Simulation summary

[r²SCAN+rVV10] N2O on fluorinated r-TiO2(110) with terminal and bridging F densities of 5.2 and 5.2 nm⁻², intact molecule, surface coverage 0.87 nm^-2 (remark: the surface is metastable, as it has a lower form): shortest adsorbate-surface O(ads)···Ti(surf) contact (non-bonded) = 3.72 Å, largest N-O bond length change, adsorbed minus free molecule = 0.002 Å, maximum adsorption-induced N–N bond length change = -0.002 Å